compound & space group & system & theory & directionally averaged tensile surface stress [N/m] \\
\hline
Sr₄Ba₅(100) & I4/mmm & terminated by 2 Ba, with Sr beneath & r2SCAN meta-GGA & 0.5 \\
TeSeO & P21/m & (001) surface, ending in Se over Te & r²SCAN+rVV10 & 0.4 \\
Cu₅Lu(110) & F4̄3m & terminated by half a plane of Cu, with LuCu₃ beneath & r2SCAN meta-GGA & 1.2 \\
Heusler GaMnIr₂(111) & - & terminated by half a plane of Ga, with Ir beneath & r2SCAN meta-GGA & 1.5 \\
Y₄GaCBi(001) & Cmcm & terminated by half a plane of Y, with Y₂GaCBi beneath & r2SCAN meta-GGA & 0.3 \\
GaBiTeO₆(112̄0) & P312 & terminated by half a plane of O, with half a plane of O and O beneath & r2SCAN meta-GGA & -0.1 \\
TiPtGa & P63/mmc & (10-10) surface, ending in PtGa over 2 Ti & r2SCAN meta-GGA & 4.6 \\
Bi2TiO5 & Cmc21 & (110) surface, ending in Bi over O & r2SCAN meta-GGA & -0.3 \\
tetragonal CoMg₂H₅(100) & - & terminated by 2 H, with Mg₂CoH beneath & r2SCAN meta-GGA & 0.1 \\
CaCuIn2 & Cmcm & (001) surface, ending in In over CaCu & r2SCAN meta-GGA & 1.5 \\
YSi2 & P6/mmm & (10-10) surface, ending in Si over Y & r2SCAN meta-GGA & 0.1 \\
CoMn₅(110) & Cmmm & terminated by half a plane of Mn, with Mn, Mn and Co beneath & r2SCAN meta-GGA & 2.0 \\
PdSr₂(001) & Pnma & Sr-terminated, with Pd, Sr and Sr beneath & r2SCAN meta-GGA & 0.5 \\
ordered Hg₀.₅Cd₀.₅Te(010) & Cm & HgCdTe₂-terminated, with HgCdTe₂ beneath & r²SCAN+rVV10 & 0.3 \\
Zr2V2C3 & C2/m & (100) surface, ending in half a plane of C over Zr & r2SCAN meta-GGA & -0.5 \\
Ta₂MnCa₂O₈(100) & C2/c & terminated by half a plane of Mn, with O beneath & r²SCAN+U & -1.8 \\
Pu3Si2 & P21/c & (100) surface, ending in Si over Pu & r2SCAN meta-GGA & 0.7 \\
simple cubic Sb(110) & - & Sb-terminated, with Sb beneath & r²SCAN+rVV10 & 0.6 \\
BaTeO₄(001) & P2₁/c & O-terminated, with Ba beneath & r2SCAN meta-GGA & 1.1 \\
ordered Cd₀.₅Zn₀.₅Se(010) & Cm & CdZnSe₂-terminated, with CdZnSe₂ beneath & r²SCAN+rVV10 & 0.3 \\
ScDySb(101) & P4/nmm & Sb-terminated, with Sc beneath & r²SCAN+rVV10 & 1.3 \\
Pt8Al21 & I41/a & (100) surface, ending in half a plane of Al over Al and Al & r2SCAN meta-GGA & 2.0 \\
GeSiTe₃(101̄0) & P3̄1m & terminated by 2 Te, with Ge beneath & r²SCAN+rVV10 & 0.3 \\
MnNdGeH(100) & P4/nmm & MnNdGeH-terminated, with MnNdGeH beneath & r2SCAN meta-GGA & 0.5 \\
Ir₃Ge₇(100) & Im3̄m & terminated by Ir (out of IrGe₄), with half a plane of Ge, 4 Ge (out of IrGe₄) and Ir₄Ge₄ beneath & r2SCAN meta-GGA & 0.8 \\
trirutile-type Ta₂MgO₆(101) & - & O-terminated, with half a plane of Mg and O beneath & r2SCAN meta-GGA & 0.4 \\
HgGeS(013) & Pmmn & S-terminated, with Hg beneath & r²SCAN+rVV10 & 0.2 \\
2H-Ag(0001) & - & Ag-terminated, with Ag beneath & r2SCAN meta-GGA & 0.9 \\
RhLaSi(110) & P2₁3 & La-terminated, with RhLaSi beneath & r2SCAN meta-GGA & 1.0 \\
NiSi & Pmmn & (010) surface, ending in NiSi over NiSi & r2SCAN meta-GGA & 1.2 \\
ZrNF & P21/c & (11-1) surface, ending in F over N & r2SCAN meta-GGA & 2.5 \\
Ru₂SrGe₂(001) & I4/mmm & terminated by half a plane of Sr, with Ge beneath & r2SCAN meta-GGA & 1.0 \\